{"formula": "Ba₃SrMg₈", "sg": "P3m1, no. 156", "case": "substitutional Ca on the Ba site (Ca_Ba) (next to 3 Ba, 12 Mg and 1 Sr), substituted fraction x = 1/9", "xc": "GGA-PBEsol", "density of states N(E) averaged over approximately E_F ± 0.4 eV [states/eV per atom]": 0.802}
{"formula": "Pt₄CuSn", "sg": "C2/m, no. 12", "xc": "MACE-MPA-0 (machine-learned potential)", "cell volume per atom [Å³/atom]": 15.9}